## hydroxylated α-Al2O3(0001) termination with 15.3 μ-OH/nm², C atom (in a molecule with no bond to the surface; bonded to H, O and C) of intact adsorbed benzaldehyde, adsorbed at a surface density of 0.73 × 10¹⁴ per cm²
r2SCAN ΔSCF on r2SCAN+rVV10 geometries results
remark: not checked against measurements; less sure, as electrons probably drifted into a level that the hole pulls down
core-level C 1s binding-energy shift (relative to C bonded to H, O and C in gaseous benzaldehyde): -1.25 eV
final-state (screening) part of the C 1s shift (relative to C bonded to H, O and C in gaseous benzaldehyde): -1.31 eV

## Mo((CH3)3CN)2(N(CH3)2)2 adsorbed on Si-terminated tetragonal MoSi2(112) precovered with 19.4 Mo per nm², 1.65 nm² cell
optB88-vdW//rev-vdW-DF2 results
remark: the same calculation in rev-vdW-DF2 missed its lab check on clean surfaces; an adsorbed state may be short-lived
adsorption energy (negative if bound): -6.05 eV
change in adsorption energy from the clean surface (positive if weaker): -2.80 eV